Formula, Case, Method, Remark, Result
amorphous SiBCN with 8% H (modelled as Si28B24N54C8H10), "reaction B-C + HBr → B-Br + H-C of one molecule with one B-C bond, at one 1.55 Å bond picked as typical, with the attacked B bonded to 2 N and 1 C, and the leaving C to 2 B and 2 Si at angles of 99°, 111° and 118° to the bond, in the product", r2SCAN+rVV10, the glass is a bond-switching model; the molecule splits at another bond first, net charge on the attacked B by Bader partitioning 2.12 e; Bader charge of the leaving carbon -2.12 e; AIM charge on the bromine atom from the reactant molecule -0.62 e; net atomic charge of the transferred H from Bader analysis 0.00 e
borophosphosilicate glass with three B and two P to 14 Si (modelled as Si28B6P4O75), "reaction B-O + H2S → B-SH + H-O of one molecule with one B-O bond, at one 1.37 Å bond picked for a low transition state, with the attacked B bonded to 3 O, and the leaving O to 1 B and 1 Si at an angle of 127° to the bond, with the molecule beside it, before it reacts", r2SCAN+rVV10, the glass is a bond-switching model, net charge on the attacked B by Bader partitioning 2.43 e; Bader charge of the leaving oxygen -1.63 e; AIM charge on the sulfur atom from the reactant molecule 0.14 e; net atomic charge of the transferred H from Bader analysis -0.03 e